First-principles data

When vanadium replacing Hf in monoclinic HfO2 (charge -1, spin 1, about C1 symmetry, nucleus: Hf with 7 O at 2.07 to 2.26 Å, 3.39 Å from the atom with the most spin, mean of 2 alike) is calculated with HSE06 hybrid DFT (remark: hardly checked against measurements for such a metal; the isotropic part lacks core polarization), the Hf-177 isotropic HFCC is 3.41 MHz and the axial part (A∥ − A_iso)/2 of the ¹⁷⁷Hf hyperfine tensor is 0.17 MHz.

When the Al_{Hf}-La_{Zr} associate in ordered Hf0.5Zr0.5O2 [Pc] (polar orthorhombic phase, Hf and Zr in alternate (001) planes, charge -1, spin 1/2, about C1 symmetry, nucleus: Hf with 7 O at 2.02 to 2.35 Å, 3.65 Å from the atom with the most spin) is calculated with DD-PBE0 on HSE06 geometries (remark: this charge is never the stable one; the isotropic part lacks core polarization), the Hf-177 isotropic HFCC is -5.39 MHz and the axial part (A∥ − A_iso)/2 of the ¹⁷⁷Hf hyperfine tensor is 1.15 MHz.

When the Ti_{Hf}-Y_{Hf} associate in HfSiO4 [I41/amd] (charge 0, spin 1/2, about C1 symmetry, nucleus: Hf with 8 O at 2.08 to 2.69 Å, 4.74 Å from the atom with the most spin) is calculated with DD-PBE0 on HSE06 geometries (remark: the isotropic part lacks core polarization), the Hf-177 isotropic HFCC is -6.81 MHz and the axial part (A∥ − A_iso)/2 of the ¹⁷⁷Hf hyperfine tensor is 0.67 MHz.